First-principles data

shorted parallel-plate capacitor made of (0001)-oriented WZ Al0.67Sc0.33N and (111)-oriented, titanium-terminated TiN electrodes, 8 cation planes thick, ordered alloy with zigzag chains of the rarer cation, rock-salt TiN strained to fit the film, abrupt single-domain model, with Nb in place of the metal of the electrode's first plane at its top interface, polarized toward the top interface
functional: LDA on r2SCAN+rVV10 geometries
remark: not checked against measurements; the electrode is strained by up to 5.6%
top-interface electron Schottky barrier shift with respect to the unmodified interface: -0.11 eV